Calculated properties

reaction CO$_2$* → CO* + O* on Ru(0001) precovered with 5.9 CO per nm², periodic surface cell of 1.02 square nanometres
functional: harmonic transition-state theory on r²SCAN+rVV10//rev-vdW-DF2
remark: the same calculation in rev-vdW-DF2 missed its lab check on clean surfaces' barriers; any barrier to entering the layer is left out
log10 of the reaction probability per collision from the gas (300 °C, if the layer doesn't block it): -1.0

tetragonal BTO (P4mm), Ru$_{\mathrm{Ba}}$ center, using elemental reference phases for the atomic chemical potentials
functional: DFT-HSE06
remark: the perfect host is probably unstable at 0 K; an unsure finite-size correction; a hybrid suits this metal reservoir poorly; not checked against measurements
formation energy with Fermi level at valence band top (charge +6): -0.27 eV

amorphous HfO2 with 6.7 OH per nm², reaction O-H* + Hf(MeCp)2Me(OMe) → O-Hf(MeCp)2(OMe)* + CH4 (Hf(MeCp)2Me(OMe) = methoxo(methyl)bis(methylcyclopentadienyl)hafnium) at a full inhibitor layer of butylphosphonic acid (bound by BuPO3H2 + OH* → PC4H10O3* + H2O; 3.3 per nm²), 1.19 nm² cell
functional: r²SCAN+rVV10
remark: a spectator ligand has slipped on or left its metal; an unconfirmed saddle; one patch of a glass that a learned potential made
Bader charge of the reacting O atom at the transition state: -1.30 e
Bader charge of the reacting H atom at the transition state: 0.45 e
Bader charge of the reacting Hf atom at the transition state: 2.40 e
Bader charge of the reacting C atom at the transition state: -0.52 e

pair of neutral Xe and Ta atoms in vacuum, lowest-energy electronic solution found, vs. two non-interacting atoms
functional: scalar-relativistic MP2
remark: not checked against measurements; lacks spin-orbit coupling, which matters here
interaction energy (2 Å apart): 6.521 eV
interaction energy (2.2 Å apart): 2.929 eV
interaction energy (2.4 Å apart): 1.376 eV
interaction energy (2.6 Å apart): 0.662 eV
interaction energy (2.8 Å apart): 0.328 eV
interaction energy (3 Å apart): 0.160 eV

InMe3 adsorbed on β-Si3N4(0001) with 6.0 NH2 and 6.0 NH per nm², associative (non-dissociative) adsorption at 0.67 nm⁻²
functional: CCSD(T)-corrected RPA+rSE//r²SCAN+rVV10
remark: not checked against measurements
adsorption energy (negative if bound): -0.98 eV

amorphous indium zinc oxide with an atomic In:Zn ratio of 1:5, In atom (bonded to 5 O; 3.81 Å from the defect) at an O vacancy holding two H (charge 0; as two H on metals; the missing O was bonded to 3 In; nearest metals In at 2.0 Å, In at 2.3 Å, In at 2.8 Å, Zn at 3.5 Å and Zn at 3.6 Å)
functional: LAK on r²SCAN geometries
remark: such values missed their lab check, which had only other elements; a learned potential made the glass
quadrupole coupling C_Q of ¹¹⁵In: -119 MHz

amorphous In-Ga-Zn oxide (In:Ga:Zn = 1:1:4), O atom (bonded to 1 In and 2 Ga; 2.99 Å from the defect) at interstitial H (charge -1; as a hydroxyl; nearest metals Ga at 2.5 Å, In at 2.5 Å, In at 2.6 Å, In at 2.7 Å and Zn at 2.8 Å)
functional: HSE06 on r²SCAN geometries
remark: such values missed their lab check; a learned potential made the glass; it may ionize in a larger cell; metals trap two of the electrons, and in HSE06 such forms are almost never as stable as charge +1; includes a lasting rearrangement of the glass
quadrupole coupling C_Q of ¹⁷O: 5.22 MHz

methylated amorphous SiO2 (a model of SiOCH), with 2.8 Si-CH3 and 1.4 OH per nm², reaction O-H* + Ru(EtCp)(NC4H4) → O-Ru(EtCp)* + pyrrole (Ru(EtCp)(NC4H4) = (ethylcyclopentadienyl)(pyrrolyl)ruthenium), 1.45 nm² cell, gas at 10 Pa
functional: transition-state theory on rev-vdW-DF2//r²SCAN+rVV10
remark: not checked against measurements; one patch of a glass that a learned potential made; the slab may have a lower form
Arrhenius activation energy of desorption of the gaseous product (250 °C): 1.07 eV
log10 of the rate constant of desorption of the gaseous product in s⁻¹ (250 °C): 7.1

P substituting for Co at the coincidence interface of Si-terminated CoSi2(111) with Ta-terminated WC-type TaN(0001), solute in place of Co, 1.8 Å away from the interface plane, areal density one solute per 0.86 nm², 7:12 cell matching, rotation angle 10.9°, TaN in-plane strains of -2.2% and -2.2%
functional: DFT-r2SCAN
remark: not checked against measurements; an idealized interface, with no sites tried inside the TaN
segregation energy from a substitutional site in bulk CoSi2 (negative if bound): 0.47 eV

gas-phase ion-pair formation e⁻ + SiMe2(OSiH3) → SiMe(OSiH3)⁺ + CH3⁻ + e⁻
functional: PBE0-D3(BJ)//ωB97X-D3(BJ)
remark: not checked against measurements
thermochemical threshold energy at 0 K: 10.28 eV

the gas-phase ion-pair formation e⁻ + GeHFCl → GeHF⁺ + Cl⁻ + e⁻
functional: PBE0-D3(BJ)//ωB97X-D3(BJ)
remark: not checked against measurements
thermochemical threshold energy at 0 K: 8.82 eV

an intermediate of the gas-phase reaction Al(CH3)3 + Si(OH)3(Si(OH)3) → Al(Si(OH)3)(CH3)2 + Si(OH)3(CH3), singlet, whose only reacting bonds are the old Si-Si and the new Si-C; second reactant: a molecular model of an oxygen vacancy, which is an Si-Si bond; surface modeled: silica
functional: r²SCAN-D4//ωB97X-D3(BJ)
remark: not checked against measurements
enthalpy at 298 K relative to the separated reactants: -86.4 kJ/mol

reaction of H$_2$O$_2$ with GeH(OH)(SiH$_3$)$_2$ in water to give H$_2$O and Ge(OH)$_2$(SiH$_3$)$_2$, un-ionized molecules at 1 M in pure water, without explicit solvation
functional: LC-ωPBE-D3(BJ)/SMD//B3LYP-D4
remark: checked against only a few measurements
Gibbs energy of reaction at 25 °C: -372.8 kJ/mol

the reaction AlH2I* → AlH2* + I* on RhAl(110)
functional: non-spin-polarized r²SCAN+rVV10//rev-vdW-DF2
remark: the same calculation in rev-vdW-DF2 missed its lab check; these minima needn't be the lowest
forward barrier from the local minimum just before the transition state: 0.165 eV
reverse barrier from the local minimum just after the transition state: 0.979 eV

rutile-type TiO$_2$ with 1 Zr substituted for Ti per 8 formula units, 0% biaxially strained (110) layer, C2/m symmetry, axes in the ideal rutile setting, a ≤ b
functional: DFT-PBEsol
remark: the same calculation in PBEsol on the r2SCAN+rVV10 structure missed its lab check; for one orientation of the dopants
optical permittivity along a: 6.72
optical permittivity along b: 6.72
optical permittivity along c: 8.09

bare Cu(111), ordered monolayer of the alkyne C14H26 (R-C≡CH → RCC* + ½ H2, R = dodecyl), 4.55 molecules per nm², 1 per cell
functional: rev-vdW-DF2
remark: not checked against measurements
reaction energy per molecule (from the uncoated surface and the gas, negative if favourable): -1.62 eV
reaction energy per area (from the uncoated surface and the gas, negative if favourable): -7.4 eV/nm²
work function of the uncoated surface: 5.06 eV

Cu native-oxide surrogate, Cu$_2$O(100) with 5.6 bridging OH per square nanometer, bis(cyclopentadienyl)dimethylhafnium adsorbed, 1.43 nm² periodic slab model
functional: transition-state theory on optB88-vdW//r²SCAN+rVV10
remark: not checked against measurements
Arrhenius activation energy of molecular desorption (250 °C): 0.89 eV
log10 of the rate constant of molecular desorption in s⁻¹ (150 °C): 6.9
log10 of the rate constant of molecular desorption in s⁻¹ (250 °C): 8.9
log10 of the rate constant of molecular desorption in s⁻¹ (350 °C): 10.3
log10 of the rate constant of molecular desorption in s⁻¹ (450 °C): 11.2

gaseous InMe3(PH3), name: trimethyl(phosphine)indium
functional: ωB97M-V//ωB97X-D3(BJ)
change in the cation's energy on relaxing from the neutral's geometry: -1.03 eV

dangling bond of N3≡Ga• type near the GaN(1-100)/SiO$_2$ interface, 0.6 Å deep in GaN, measured from interface 1
functional: DFT-HSE06
remark: one site in one model
net spin moment (charge state +1): 0.00 μB
length of the Ga atom's shortest bond, to N (charge state +1): 1.862 Å
intrinsic atomic orbital (IAO) charge of the Ga atom (charge state +1): 0.99 e

O vacancy near the amorphous SiO$_2$/amorphous InGaZnO$_4$ interface (model 2), at a depth of 5.7 Å in amorphous SiO$_2$ from interface 1, 2-fold coordinated by Si
functional: HISS
remark: one site in one model; a metastable level in HSE06; the same calculation in HSE06 missed its lab check
transition level above valence band of amorphous InGaZnO4 (+2/+1): 3.36 eV
transition level above valence band of amorphous InGaZnO4 (+1/0): 0.85 eV

amorphous indium zinc oxide with an atomic In:Zn ratio of 1:1, O atom (neighbours In at 2.05 Å (which has 5 O), In at 2.09 Å (5 O), In at 2.18 Å (6 O); 2.54 Å from the defect) at an O vacancy (charge 0; the missing O was bonded to 4 In; nearest metals In at 1.9 Å, In at 2.1 Å, In at 2.2 Å, In at 2.4 Å and Zn at 3.5 Å)
functional: r²SCAN ΔSCF
remark: not checked against measurements; a learned potential made the glass; it may ionize in a larger cell
core-level O 1s binding-energy shift (relative to its element's mean in the defect-free film): -0.11 eV

Si(100)-(2×1):Cl with one Cl on each dimer atom, etch step Cl2(g) → Cl (held as an anion, near the surface but with no covalent bond to it) + Cl (on a further Si and a further Si), with the surface's Si-Si parted (the first reaction of Cl2 near the Si-Si back bond of (*Si)SiCl3; once the site has reacted with 2 Cl2), in-plane supercell area: 1.18 nm2
functional: r²SCAN+rVV10
remark: not checked against measurements; includes the strain of a crowded layer
adsorption energy before reaction (negative if bound): -0.19 eV
reaction energy (from the separated reactants to the product): 0.37 eV

ionization of [TiCl(OH)(H$_2$O)$_4$]²⁺ in water to H⁺ and the conjugate base [TiOCl(H$_2$O)$_4$]⁺
functional: ωB97M-V/SMD//B3LYP-D4 with no outer waters and a literature proton hydration energy
remark: this method missed its lab check; the method's mean absolute error on like measurements is 4.1 log units
pKa at 25 °C: -12.5
standard Gibbs energy of reaction at 25 °C: -71.4 kJ/mol

germanium dangling bond back-bonded to three oxygen atoms near the interface of GeO$_2$ with Ge(001), a-GeO$_2$ side of interface 2, d = 3.6 Å
functional: DFT-r2SCAN
remark: one site in one model; shallow levels aren't counted
stable charge across the gap of Ge: 0.00 e

pair of neutral Zn and W atoms in vacuum, head-on impact, CM-frame energies, lowest electronic state obtained
functional: scalar-relativistic ωB97M-V
remark: not checked against measurements
distance of closest approach (at 300 eV): 0.872 Å
distance of closest approach (at 1000 eV): 0.655 Å
distance of closest approach (at 3000 eV): 0.4805 Å

GaN (gallium(III) nitride), W$_{\mathrm{i}}$ center, total magnetization (μB): 2 for q = +2, 1 for q = +1, metastable minimum for q = +1
functional: DFT-r2SCAN
remark: from an extrapolated curve; such barriers missed their lab check, and real ones can be far lower
classical capture barrier from the configuration-coordinate curves (electron capture at charge +2): 0.08 eV
Marcus capture barrier (electron capture at charge +2): 0.08 eV
Marcus capture barrier (hole capture at charge +1): 1.48 eV

I-atom loss on electron ionization of gaseous HfI$_2$ (products: HfI⁺ + I + 2 e⁻)
functional: r²SCAN-D4//ωB97X-D3(BJ)
remark: not checked against measurements; includes a large, rough spin-orbit shift
thermochemical threshold energy at 0 K: 10.60 eV

amorphous SiBCN with 8 at.% H (Si$_{28}$B$_{24}$N$_{54}$C$_8$H$_{10}$ model), reaction B-N + H2O → B-OH + H-N of one molecule with one B-N bond, 3-bond average, typical sites
functional: rev-vdW-DF2 on r²SCAN+rVV10 geometries
remark: barely checked against measurements; the glass is a bond-switching model; this glass's gap and easiest reactions may be those of defects; probably about 0.2 eV too low, to judge by coupled cluster on molecules; many such bonds gave no path; at some sites the attacked bond doesn't fully break
transition-state energy (relative to the free gas and the empty glass): 0.96 eV
activation barrier (from the molecule's lowest state beside the bond): 1.57 eV

gaseous Mo(O)HCl, name: chlorohydridooxomolybdenum
functional: r²SCAN-D4//ωB97X-D3(BJ)
remark: the singlet is spin-contaminated, so the true gap is probably about twice this
electronic energy of the singlet relative to the triplet: 0.23 eV

aqueous cleavage of the Si-N bond of Si(NH2)-NH at a corner of the cage Si4(NH)6, whose other corners bear H (a cluster model of silicon nitride) by water, microsolvated by 3 additional waters, in pure water, associative channel
functional: r²SCAN-D4/SMD//B3LYP-D4
remark: this method missed its lab check; ωB97M-V's Si-N barriers are far below those from measured etch rates
Gibbs energy barrier at 25 °C (largest rise from the reactants or any minimum reached first): 68.4 kJ/mol
log10 of the Eyring rate per bond in s⁻¹ (25 °C, in pure water): 0.8

gas-phase dissociative ionization e⁻ + phenol → OPh⁺ + H + 2 e⁻
functional: PBE0-D3(BJ)//ωB97X-D3(BJ)
thermochemical threshold energy at 0 K: 12.26 eV

bare Pt(111), C atom (in C8H10O2Ru; bonded to 3 H and C; one of 2 alike) of the adsorbed product of the step Ru(dmbd)(CO)3 → Ru(dmbd)(CO)2* + CO* (dmbd = 2,3-dimethylbutadiene), coverage 0.94 per nm²
functional: r²SCAN ΔSCF on r²SCAN+rVV10 geometries
remark: not checked against measurements; the program warned about the relaxation's electronic state; the product may have lower forms
core-level C 1s binding-energy shift (relative to C bonded to 3 H and C in gaseous Ru(dmbd)(CO)3, after adding the adsorbate-free surface's work function): -1.02 eV
initial-state part of the C 1s shift (relative to C bonded to 3 H and C in gaseous Ru(dmbd)(CO)3, after adding the adsorbate-free surface's work function): 0.92 eV
final-state (screening) part of the C 1s shift (relative to C bonded to 3 H and C in gaseous Ru(dmbd)(CO)3, after adding the adsorbate-free surface's work function): -1.94 eV